IrF* on Al/Ir-terminated IrAl(110) | rev-vdW-DF2 | net Bader charge on the adsorbate: -1.20 e | work function change on adsorption (one adsorbate per 1.02 nm²): 0.56 eV | highest harmonic wavenumber of the adsorbate: 604 cm-1
Ti(NEtMe)4 adsorbed on hydroxylated α-Al2O3(0001), with 15.3 bridging OH per nm², molecular adsorption, coverage 0.73 nm⁻² | r2SCAN+rVV10 | net Bader charge on the adsorbate: 0.01 e | vacuum level shift on adsorption: -0.06 eV
Ta(N(CH3)2)5(NH3) adsorbed on N-terminated ε-TaN(10-11) | rev-vdW-DF2 (remark: some starts fell apart, so it may be short-lived) | net Bader charge on the adsorbate: -0.26 e | work function change on adsorption (one adsorbate per 1.96 nm²): -1.23 eV | highest harmonic wavenumber of the adsorbate: 3473 cm-1
SiClCH₃ on Si-terminated h-MoSi₂(101̄1) | rev-vdW-DF2 | net Bader charge on the adsorbate: -0.02 e | work function change on adsorption (one adsorbate per 1.07 nm²): -0.17 eV | highest harmonic wavenumber of the adsorbate: 3032 cm-1
Mo((CH3)3CN)(NH2) adsorbed on Mo/N-terminated β-Mo2N(001) | rev-vdW-DF2 (remark: the program warned about an electronic state) | net Bader charge on the adsorbate: -0.58 e | work function change on adsorption (one adsorbate per 1.08 nm²): -0.87 eV | highest harmonic wavenumber of the adsorbate: 3410 cm-1
CHC(O)CF₂O adsorbate on Cu(111) | rev-vdW-DF2 | net Bader charge on the adsorbate: -1.48 e | work function change on adsorption (one adsorbate per 0.9 nm²): 0.70 eV | highest harmonic wavenumber of the adsorbate: 2918 cm-1
AlMe3 adsorbed on GaN(0001), with H on three in four of the top Ga atoms, molecular adsorption, coverage 0.95 nm⁻² | r2SCAN+rVV10 (remark: the slab has an unscreened polarization field; a bond of the surface opens) | net Bader charge on the adsorbate: 0.33 e | vacuum level shift on adsorption: -1.00 eV
1,3-dimethylimidazol-2-ylidene adsorbed on amorphous Si2N2O with 1.7 NH2, 3.4 OH and 3.4 NH per nm², molecular adsorption, coverage 0.85 nm⁻² | r2SCAN+rVV10 (remark: one small patch, and a learned potential made the glass; the surface is metastable, as it has a lower form) | net Bader charge on the adsorbate: 0.13 e | vacuum level shift on adsorption: -0.63 eV
XeF2 adsorbed on β-Si3N4(0001) with 6.0 OH and 6.0 NH per nm², coverage 0.67 per nm², intact | r2SCAN+rVV10 (remark: the surface is metastable, as it has a lower form; at best metastable, as a reacted form is lower in r2SCAN+rVV10) | net Bader charge on the adsorbate: 0.00 e | vacuum level shift on adsorption: -0.11 eV
RhCl adsorbed on the Rh(111) surface precovered with 3.0 × 10^14 Cl atoms/cm², in-plane cell area 1.01 nm² | rev-vdW-DF2 | net Bader charge on the adsorbate: -0.21 e | work function change on adsorption: -0.08 eV | highest harmonic wavenumber of the adsorbate: 241 cm-1
Al-terminated Al₃Ti(110) surface with adsorbed Al(N(CH₃)₂)Br | rev-vdW-DF2 | net Bader charge on the adsorbate: -0.65 e | work function change on adsorption (one adsorbate per 1.4 nm²): -0.11 eV | highest harmonic wavenumber of the adsorbate: 2982 cm-1
SiHCl₂* on Ni/Si-terminated NiSi(111) | rev-vdW-DF2 | net Bader charge on the adsorbate: -0.16 e | work function change on adsorption (one adsorbate per 1.16 nm²): 0.25 eV | highest harmonic wavenumber of the adsorbate: 2153 cm-1